Calculated properties

When an O atom (bonded to H and O, and to Si of the surface; donating an H bond to O) of intact adsorbed H2O2 on dried a-SiO2 with strained, exposed Si atoms and 1.4 free OH groups per nm² (θ = 0.69 nm⁻²) is calculated with r²SCAN ΔSCF on r²SCAN+rVV10 geometries (remark: its lab check passed, but had no case like this; one small patch, and a learned potential made the glass; the surface is metastable, as it has a lower form; less sure, as electrons probably drifted into a level that the hole pulls down), the O 1s binding energy (referenced to the vacuum level of the adsorbate-free surface, calibrated to one measured line) is 541.65 eV, the ΔEB(O 1s) relative to the substrate line is 3.48 eV and the core-hole screening contribution to the O 1s BE shift relative to the substrate signal is 0.08 eV.
When a surface O atom (bonded to Zn, and to Ta of the adsorbate; 0.3 Å below the adsorbate-free surface's top heavy atom) beside reacted Ta(NMe2)5 (split into C8H24N4Ta (on Ga and O) and C2H6N (on Ga)) on bare, unpassivated amorphous InGaZnO4 (θ = 0.86 nm⁻²) is calculated with r²SCAN ΔSCF on r²SCAN+rVV10 geometries (remark: its lab check passed, but had no case like this; one small patch, and a learned potential made the glass; other products may be lower), the O 1s binding energy (referenced to the vacuum level of the adsorbate-free surface, calibrated to one measured line) is 535.66 eV, the ΔEB(O 1s) relative to the substrate line is -0.38 eV, the O 1s initial-state shift vs. the substrate line is -0.21 eV and the core-hole screening contribution to the O 1s BE shift relative to the substrate signal is -0.17 eV.
We ran HSE06 ΔSCF on r²SCAN+rVV10 geometries on an O atom (in C13H17HfO; bonded to C and Hf) of the adsorbed product of the step Si-H* + Hf(MeCp)2Me(OMe) → Si-Hf(MeCp)2(OMe)* + CH4 on Si(100)-(2×1), with one H on each dimer atom (coverage 0.85 per nm²) (remark: its lab check passed, but had no case like this; the product may have lower forms) and found that its O 1s binding energy (referenced to the vacuum level of the adsorbate-free surface, calibrated to one measured line) is 536.11 eV.
We ran r²SCAN ΔSCF on r²SCAN+rVV10 geometries on an O atom (bonded to H and O) of intact adsorbed H2O2 on bare (010) surface of NiSi (space group Pnma, b < a and b < c) (θ = 0.89 nm⁻²) (remark: its lab check passed, but had no case like this; the thin slab distorts; the surface is metastable, as it has a lower form; at best metastable, as a reacted form is lower) and found that its O 1s core-electron binding energy (CEBE) from EF on a scale anchored to one measured line is 531.75 eV.
When a surface O atom (bonded to Ir, and to C of the adsorbate; 0.8 Å above the adsorbate-free surface's top heavy atom) beside intact adsorbed hexafluoroacetylacetone (enol) on p(2×2)-O/Ir(111) (0.25 ML, fcc hollow) (θ = 0.98 nm⁻²) is calculated with PBEsol ΔSCF on r²SCAN+rVV10 geometries (remark: its lab check passed, but had no case like this; a bond of the surface opens), the O 1s core-electron binding energy (CEBE) from EF on a scale anchored to one measured line is 530.62 eV.
We ran PBEsol ΔSCF on r²SCAN+rVV10 geometries on a surface O atom (bonded to H and Hf, and to Si of the adsorbate; 0.1 Å below the adsorbate-free surface's top heavy atom; one of 2 alike) beside intact adsorbed SiCl4 on amorphous HfO2 surface at a coverage of 6.7 OH per nm² (θ = 0.84 nm⁻²) (remark: its lab check passed, but had no case like this; one small patch, and a learned potential made the glass; at best metastable, as a reacted form is lower) and found that its O 1s binding energy (referenced to the vacuum level of the adsorbate-free surface, calibrated to one measured line) is 536.98 eV and its ΔEB(O 1s) relative to the substrate line is 2.47 eV.
We ran PBEsol ΔSCF on r²SCAN+rVV10 geometries on a surface O atom (bonded to Ge, and to Mo of the adsorbate; level with the adsorbate-free surface's top heavy atom) beside the adsorbed product of the step O-H* + MoO2Cl2 → O-MoO2Cl* + HCl on Ge(100)-(2×1), with one OH and one H on each dimer, and every OH on the same side of the row (coverage 0.78 per nm²) (remark: its lab check passed, but had no case like this; the product may have lower forms) and found that its O 1s binding energy (referenced to the vacuum level of the adsorbate-free surface, calibrated to one measured line) is 535.71 eV.
When an O atom (bonded to 3 Hf at 1.98 to 2.31 Å; 4.9 Å from the defect's centre; 4.4 Å into the amorphous HfO2 from the electrode's outer plane) at an O vacancy (4.2 Å into the amorphous HfO2 from the electrode's outer plane) in a stack of TiN(001)/a-HfO2/TiN(001) MIM structure with 5.2 added oxygen atoms per nm² is calculated with PBEsol ΔSCF on r²SCAN geometries (remark: atoms' shifts narrowly missed their lab check; one small model of the interface; the stack has a lower, rebuilt form; includes a wider rearrangement of the stack; the oxide's binding energies are probably too high), the BE(O 1s) from the Fermi level after calibration against a single measured line is 530.65 eV.
We ran PBEsol ΔSCF on r²SCAN+rVV10 geometries on a surface O atom (bonded to H and Zn, and to Zn of the adsorbate; 0.6 Å above the adsorbate-free surface's top heavy atom) beside the adsorbed product of the step O-H* + ZnEt2 → O-ZnEt* + C2H6 on hydroxylated wurtzite ZnO(0001), with 5.6 bridging OH per nm² (coverage 0.92 per nm²) (remark: its lab check passed, but had no case like this; the slab has an unscreened polarization field; the slab's own field lowers the top's lines by roughly 0.2 eV against the substrate's; the product may have lower forms) and found that its O 1s binding energy (referenced to the vacuum level of the adsorbate-free surface, calibrated to one measured line) is 534.74 eV and its ΔEB(O 1s) relative to the substrate line is 1.22 eV.
We ran PBEsol ΔSCF on r²SCAN+rVV10 geometries on an O atom (bonded to C and Si) of intact adsorbed Si(nPr)(OMe)3 on clean Cu(111) (θ = 0.67 nm⁻²) (remark: its lab check passed, but had no case like this) and found that its O 1s core-electron binding energy (CEBE) from EF on a scale anchored to one measured line is 532.89 eV.
We ran r²SCAN ΔSCF on r²SCAN+rVV10 geometries on an O atom (bonded to 2 Al and 2 Ru of the surface) of reacted NO (split into N (on Al and Ru) and O (on Al and Ru)) on RuAl(110) (clean surface) (θ = 1.00 nm⁻²) (remark: its lab check passed, but had no case like this; other products may be lower) and found that its O 1s core-electron binding energy (CEBE) from EF on a scale anchored to one measured line is 529.55 eV.
We ran HSE06 ΔSCF on r²SCAN+rVV10 geometries on a surface O atom (bonded to H and 3 La; 0.2 Å below the adsorbate-free surface's top heavy atom) beside the adsorbed product of the step O-H* + MoO2Cl2 → O-MoO2Cl* + HCl on hydroxyl-covered hexagonal La2O3(0001) bearing 10.0 OH groups per square nanometer (θ = 0.83 nm⁻²) (remark: its lab check passed, but had no case like this; one of several forms of this termination; the surface is metastable, as it has a lower form; the product may have lower forms; a little less sure, as it converged slowly) and found that its O 1s binding energy (referenced to the vacuum level of the adsorbate-free surface, calibrated to one measured line) is 534.28 eV.
When an O atom (in CHO2; bonded to C, and to Ti of the surface; one of 2 alike) of reacted HCOOH (split into CHO2 (on Ti) and H (on N)) on TiN(100) (clean surface) (θ = 0.86 nm⁻²) is calculated with RPBE ΔSCF on r²SCAN+rVV10 geometries (remark: its lab check passed, but had no case like this; other products may be lower), the O 1s core-electron binding energy (CEBE) from EF on a scale anchored to one measured line is 532.07 eV.
When a surface O atom (bonded to 3 Mo, and to Al of the adsorbate; 0.2 Å above the adsorbate-free surface's top heavy atom; one of 2 alike) beside reacted AlMe3 (split into C2H6Al (on O) and CH3 (on Mo)) on Mo(110) with half a monolayer of O adsorbed at three-fold hollows in a (2×1) pattern (θ = 0.89 nm⁻²) is calculated with PBEsol ΔSCF on r²SCAN+rVV10 geometries (remark: its lab check passed, but had no case like this; other products may be lower), the O 1s core-electron binding energy (CEBE) from EF on a scale anchored to one measured line is 531.01 eV.
We ran HSE06 ΔSCF on r²SCAN+rVV10 geometries on a surface O atom (bonded to H and 2 Al; donating an H bond to O; 2.6 Å below the adsorbate-free surface's top heavy atom) beside intact adsorbed SiMeCl3 on amorphous Al2O3 surface at a coverage of 7.2 OH per nm² (θ = 0.90 nm⁻²) (remark: its lab check passed, but had no case like this; one small patch, and a learned potential made the glass; the surface is metastable, as it has a lower form; at best metastable, as a reacted form is lower; a bond of the surface opens) and found that its O 1s binding energy (referenced to the vacuum level of the adsorbate-free surface, calibrated to one measured line) is 537.78 eV and its ΔEB(O 1s) relative to the substrate line is 1.79 eV.
We ran r²SCAN ΔSCF on r²SCAN+rVV10 geometries on an O atom (bonded to C and Ti; one of 4 alike) of gaseous tetramethoxotitanium (Ti(OMe)4) (free molecule) and found that its O 1s core-electron binding energy (CEBE) relative to vacuum after calibration to a single measured line is 536.89 eV, its XPS chemical shift of O 1s vs. O bonded to 2 H in H2O(g) is -3.00 eV, its initial-state contribution to the oxygen 1s chemical shift from oxygen with 2 bonded hydrogen neighbours in H2O vapour is -0.47 eV and its electronic relaxation part of the oxygen 1s XPS shift, referenced to O attached to 2 H in H2O vapour is -2.53 eV.
When a surface O atom (bonded to H and Ga; accepting 2 H bonds from O, donating an H bond to O; 0.2 Å below the surface's top heavy atom; one of 6 alike) of OH-terminated β-Ga2O3(010) with 5.8 terminal and 5.8 bridging hydroxyls per nm² is calculated with r²SCAN ΔSCF on r²SCAN+rVV10 geometries (remark: its lab check passed, but had no case like this), the O 1s core-electron binding energy (CEBE) relative to vacuum after calibration to a single measured line is 536.30 eV, the ΔEB(O 1s) relative to the substrate line is 0.56 eV, the O 1s initial-state shift vs. the substrate line is -0.36 eV and the core-hole screening contribution to the O 1s BE shift relative to the substrate signal is 0.92 eV.
We ran r²SCAN ΔSCF on r²SCAN+rVV10 geometries on an O atom (in Cl2MoO; bonded to Mo, and to W of the surface) of the adsorbed product of the step MoO2Cl2 → MoOCl2* + O* on clean W(110) (θ = 0.88 nm⁻²) (remark: its lab check passed, but had no case like this; the product may have lower forms) and found that its O 1s core-electron binding energy (CEBE) from EF on a scale anchored to one measured line is 529.99 eV.
We ran r²SCAN ΔSCF on r²SCAN+rVV10 geometries on a surface O atom (bonded to 3 Zr, and to Hf of the adsorbate; 1.2 Å below the adsorbate-free surface's top heavy atom) beside the adsorbed product of the step O-HfCl3* + H2O → O-HfCl2(OH)* + HCl (earlier: HfCl4 binds at O-H and loses Cl as HCl) on hydroxylated monoclinic ZrO2(-111), with 4.5 bridging OH per nm² (coverage 0.75 per nm²) (remark: its lab check passed, but had no case like this; the product may have lower forms) and found that its O 1s binding energy (referenced to the vacuum level of the adsorbate-free surface, calibrated to one measured line) is 534.48 eV, its ΔEB(O 1s) relative to the substrate line is -0.18 eV, its O 1s initial-state shift vs. the substrate line is -0.24 eV and its core-hole screening contribution to the O 1s BE shift relative to the substrate signal is 0.06 eV.